Computed values

formula & symmetry & system & method & result \\
\hline
ZnGeAsP & Cc & C on P's site, in the growth that favours it most & r²SCAN with HSE06 band edges & formation energy with Fermi level in mid gap 1.72 eV \\
Ba$_{2}$MoO$_{5}$ & P1, no. 1 & (001)-oriented surface, O-terminated, with MoO beneath, from the bulk band edges & HSE06 & ionization potential 6.7 eV \\